{"compound": "clean p(2×2)-reconstructed Si(100) surface with asymmetric (buckled) dimers after uptake of 5.1 HBr/nm²", "system": "cell area 1.18 nm²", "method": "r2SCAN+rVV10", "remark": "a rebuilt layer, which a real surface needn't reach", "number of cleaved back bonds in the supercell": 3}
{"compound": "monoclinic HfO2(001) after amination, with bridge-bonded NH2 at 3.8 nm⁻² and bridge-bonded OH at 3.8 nm⁻²", "system": "surface Hf atom (bonded to 5 O and N, and to F of the adsorbate; 1.1 Å below the adsorbate-free surface's top heavy atom; Hf-O 2.08 to 2.32 Å, Hf-N 2.23 Å, Hf-adsorbate F 1.97 Å) beside reacted ClF3 (split into ClF (with no bond to the surface) and 2 × F (on Hf)), adsorbed at a surface density of 0.95 × 10¹⁴ per cm²", "method": "PBEsol ΔSCF on r2SCAN+rVV10 geometries", "remark": "its lab check passed, but had no case like this; the surface is metastable, as it has a lower form; other products may be lower; less sure for a transition metal in a compound", "Hf 4f7/2 binding energy shift relative to the substrate peak [eV]": 0.27}
{"compound": "4H-SiC", "space_group": "P63mc", "system": "Ge on Si's site next to O on C's site, in its lowest form at each charge", "method": "DFT-HSE06", "remark": "its two charges lie on unlike sites or axes; not checked against measurements", "transition level ε(0/+1) measured from the VBM [eV]": 2.18, "pressure coefficient of the energy separation from the VBM up to the (+1/0) level [meV/GPa]": 9, "∂(E_CBM − ε(+1/0))/∂P [meV/GPa]": -7}
{"compound": "non-crystalline In–Ga–Zn oxide with [In]:[Ga]:[Zn] = 2:1:2", "system": "O atom (bonded to 1 Ga and 2 Zn; 3.97 Å from the defect) at interstitial H (charge -1; as a hydroxyl; nearest metals Zn at 2.5 Å, In at 2.8 Å, In at 3.0 Å, In at 3.1 Å and Zn at 3.2 Å)", "method": "DFT-r2SCAN", "remark": "such values missed their lab check; a learned potential made the glass; metals trap two of the electrons, and in HSE06 such forms are almost never as stable as charge +1", "¹⁷O quadrupolar coupling constant C_Q [MHz]": 4.31, "EFG asymmetry parameter η": 0.38}